DFT results

Sc$_{10}$NiZn$_3$ in P6$_3$/mmc; DFT (r2SCAN); magnetic moment: 0.00 μB per atom
WNi6Ag in P4/mmm; DFT (r2SCAN); electrons per atom (filled shells, W 5d): 5.0; band centre from the Fermi level (filled shells, W 5d): -3.83 eV; electrons per atom (filled shells, Ni 3d): 8.8; band centre from the Fermi level (filled shells, Ni 3d): -1.92 eV; electrons per atom (filled shells, Ag 4d): 9.8; band centre from the Fermi level (filled shells, Ag 4d): -5.19 eV
BaAg$_2$Bi$_2$O$_6$ in C2/m; DFT (r2SCAN) (remark: metallic, and in good metals electrons carry most of the heat); bulk over shear modulus: 5.32; longitudinal sound speed: 3.64 km/s; transverse sound speed: 1.41 km/s; mean sound speed: 1.60 km/s; Debye temperature: 175 K; minimum lattice thermal conductivity: 0.49 W/(m K)
Sr$_2$Rh$_3$PtGe$_4$ in P$\bar{4}$m2; DFT (r2SCAN); electrons per atom (filled shells, Ge 4p): 2.9; band centre from the Fermi level (filled shells, Ge 4p): -3.51 eV